When an In atom (neighbours O at 2.10, 2.11, 2.24 and 2.42 Å; nearest metal Zn at 2.99 Å; 2.18 Å from the defect) with the most spin in its sphere at an O vacancy (charge +1; the missing O was bonded to 2 In, 1 Ga and 1 Zn; nearest metals Zn at 2.2 Å, In at 2.2 Å, In at 2.4 Å, Ga at 2.8 Å and Zn at 3.2 Å) in amorphous InGaZnO₄ is calculated with HSE06 on r2SCAN geometries (remark: not checked against measurements; a learned potential made the glass; it may ionize in a larger cell; this method's Ga and In couplings were 30 to 70% too small in two measured radicals; the isotropic part lacks core polarization; this form is never the stable one in HSE06), the isotropic ¹¹⁵In hyperfine coupling is 3538 MHz, the principal ¹¹⁵In hyperfine value (smallest in size) is 3472 MHz, the principal ¹¹⁵In hyperfine value (middle in size) is 3475 MHz and the principal ¹¹⁵In hyperfine value (largest in size) is 3666 MHz.
We ran HSE06 on r2SCAN geometries on an O atom (bonded to 1 In, 1 Ga and 1 Zn; 3.29 Å from the defect) at an O vacancy holding one H (charge +1; as H on metal; the missing O was bonded to 1 In and 2 Ga; nearest metals Ga at 1.9 Å, Ga at 1.9 Å, In at 2.7 Å, Zn at 3.4 Å and In at 3.5 Å) in amorphous In-Ga-Zn oxide (In:Ga:Zn = 1:3:2) (remark: such values missed their lab check; a learned potential made the glass) and found that its quadrupole coupling C_Q of ¹⁷O is -3.10 MHz.